Simulation summary

According to DFT-r2SCAN, H1 La1 Li1 Sb1 (space group P4/nmm) has an abs(CQ) for La of 38.4 MHz, a frequency of the uppermost La NQR line of 8.24 MHz, a Vzz(Sb) of 5.79 ×10²¹ V/m², a quadrupole asymmetry parameter for antimony of 0.00, an abs(CQ) for Sb of 76.0 MHz and a frequency of the uppermost Sb NQR line of 22.8 MHz. According to DFT-r2SCAN, Ba1 In2 Sr2 (space group P4/mbm) has a Vzz(Ba) of 10.1 ×10²¹ V/m², a quadrupole asymmetry parameter for barium of 0.00, an abs(CQ) for Ba of 57.7 MHz, a frequency of the uppermost Ba NQR line of 28.8 MHz, a Vzz(Sr) of 5.21 ×10²¹ V/m² and a quadrupole asymmetry parameter for strontium of 0.25. According to r²SCAN shifted to the HSE06 gap, Am1 Mo2 O8 Tl1 (space group P4/nnc) has a static refractive index n(0) of 2.01, an ε_inf of 4.05, a refractive index at 589 nm of 2.05, a zero-frequency electronic birefringence Δn(0) of 0.030, an optical birefringence at 589 nm of 0.034 and a V-number of 33. At the DFT-r2SCAN level, Bi1 Gd3 O7 (space group Cmcm) shows an asymptotic Curie temperature of -15 K.